Q: What does ωB97X-D3(BJ) give for the gas-phase reaction HfCp2Cl2 + cyclo[OSiH2OSiH2] → Hf(OSiH2OSiH2(cyclo[CHCHCHCHCH]))CpCl2 (second reactant: a molecular model of a siloxane ring of two Si; surface modeled: silica)?
A: The d(Hf–C) of the broken bond in the product is 4.04 Å, the Mayer's bond order for the ruptured hafnium-carbon bond in the reaction product is 0.00, the new Hf–O bond length in the product is 1.93 Å, the Mayer bond order between the newly bonded Hf and O atoms in the product is 1.02, the new Si–C bond length in the product is 1.89 Å and the Mayer bond order between the newly bonded Si and C atoms in the product is 0.94.